{"formula": "trigonal Cs2PtC2", "sg": "No. 164", "xc": "DFT-r2SCAN", "elongation of the equilibrium shape": 4.16, "flatness of the equilibrium shape": 1, "share of the equilibrium shape on its main form of face [%]": 85, "mean surface energy of the equilibrium shape [J/m²]": 0.307, "formation energy of a 5 nm particle [eV per atom]": -0.086, "sphericity of the equilibrium shape": 0.74}
{"formula": "triclinic Zn7Be8IrS16", "sg": "No. 1", "xc": "r2SCANh", "volume [Å³/atom]": 17.0}